{"formula": "Hf₆Co₇Al₁₆", "sg": "Fm3̄m", "xc": "DFT (r2SCAN)", "density ρ [g/cm^3]": 7.50, "ΔE vs. competing phases [meV per atom]": -9, "E_coh [eV per atom]": 4.97, "DOS at EF [per eV per atom]": 0.56}
{"formula": "SrCu2S2", "sg": "P-3m1", "xc": "DFT (r2SCAN)", "density ρ [g/cm^3]": 5.00, "ΔE vs. competing phases [meV per atom]": 40, "E_coh [eV per atom]": 4.18}
{"formula": "HgGeTe", "sg": "P3m1", "xc": "r²SCAN+rVV10", "density ρ [g/cm^3]": 8.21, "ΔE vs. competing phases [meV per atom]": 131, "E_coh [eV per atom]": 2.41, "DOS at EF [per eV per atom]": 0.21}
{"formula": "BaIn₂Te₄", "sg": "Cccm", "xc": "r²SCAN+rVV10", "density ρ [g/cm^3]": 5.51, "ΔE vs. competing phases [meV per atom]": -56, "E_coh [eV per atom]": 3.46}